Pt2Si (P31m), V substituting for Pt (4-fold site), 1 in 18
functional: DFT-r2SCAN
DOS within ~0.4 eV of E_F: 0.242 states/eV per atom
electron spin polarization in an energy window around E_F: 9.71 %
cell spin magnetic moment: 2.745 μB
maximum local spin moment: 1.984 μB

Y3ScAg2 (P4/mmm), (101) surface, 13.6 Å film
functional: mBEEF
calculated band gap E_g: 0.00 eV

Al5GaP2As4 (P3m1, #156), neutral Al monovacancy (site 2 of 5), 48-atom supercell, referenced to the pure elements
functional: WC
remark: doubtful: it includes the strain energy of another functional's geometry
E_f: 3.87 eV

Ga2YLa (P4/mmm, #123)
functional: PET-OMat-S (machine-learned potential)
elastic stiffness c44: 44.62 GPa
Hill-averaged Poisson ratio: 0.313
isotropic aggregate V_P: 3.854 km/s
shear sound speed (polycrystalline): 2.010 km/s
Θ_D (elastic): 229.7 K

GaSc3O6 (R-3, #148), Cd-for-Sc substitution, 1 out of 12
functional: r2SCAN+rVV10
substitution energy E_sub: 8.50 eV

Al8YCa3 (P3m1, #156), Ti-for-Ca substitution (next to 12 Al and 4 Ca), 1 out of 9
functional: MACE-MPA-0 (machine-learned potential)
substitution energy E_sub: 0.79 eV

rutile VO2 (P42/mnm, #136), Pb-for-vanadium substitution, 1 out of 8
functional: DFT-HSE06
cell spin magnetic moment: 7 μB
maximum local spin moment: 0.954 μB

CoTa2Si2 (C2/m, #12), Ni-for-Co substitution, 1 out of 6
functional: PET-OMat-S (machine-learned potential)
substitution energy E_sub: 0.00 eV

HgBa2AsSb (P-1, #2)
functional: optB88-vdW
calculated maximum bandgap in the neighbourhood of the Fermi energy: 0.228 eV
calculated ε(lowest unoccupied) − ε(highest occupied): 0.228 eV

Ir2BaAs2 (I4/mmm, #139)
functional: HISS+SOC
DOS within ~0.2 eV of E_F: 0.418 states/eV per atom

InScS2 (P63/mmc, #194), Sb-for-S substitution, 1 out of 16
functional: AM05
remark: doubtful: it includes the strain energy of another functional's geometry
substitution energy E_sub: 2.93 eV

Ta2Se3 (P21/m), (110) surface, 5.9 Å film
functional: r2SCAN+SOC
electron affinity χ: 4.29 eV